compound; symmetry; system; measured; method; remark; result
InGaAlP3; P3m1, #156; (11-20) facet, film thickness 8.0 Å; -; LAK; -; ionization energy 5.86 eV
L12-ordered Pt3Ni; -; (111) facet, film thickness 4.5 Å; -; PBE; not the ground state; "density of states within about 0.2 eV of the Fermi level 1.850 states/eV per atom; spin polarisation near the Fermi level -48.35 %; largest spin moment on one atom 0.889 μB"
Ni4As3Bi; Imm2, #44; (100) facet, film thickness 3.7 Å; -; PET-OMat-S (machine-learned potential); -; surface energy 0.39 J/m2
L12 Ni3Fe; Pm-3m; -; saturation moment per atom 1.2 μB (Cu3Au type, 0 K, ordered state); PBE; -; net moment 1.21 μB/atom